First-principles data

Compound; Symmetry; System; Method; Remark; Energy difference ΔE with respect to the R-3c phase [meV/atom]
lithium metaniobate; C2/m; -; RPBE; doubtful: it includes the strain energy of another functional's geometry; -4.22
cubic LaCuO3; -; started as Pm-3m; SevenNet-l3i5 (machine-learned potential); -; 29.30
diindium trioxide; Pnma; -; SevenNet-l3i5 (machine-learned potential); -; 192.1
NaMoO3; Pm-3m; -; PBE; doubtful: it includes the strain energy of another functional's geometry; 6.59
CuNbO3; Cc; -; PBE+U; doubtful: it includes the strain energy of another functional's geometry; -3.14
LaGaO3; Pm-3m; -; PBE; -; 57.32
A-type scandium sesquioxide; -; -; PBEsol; -; 74.45